DFT results

- L12 Co₃Cr: r2SCAN (remark: without LO-TO splitting) highest optical phonon frequency at Γ 293 1/cm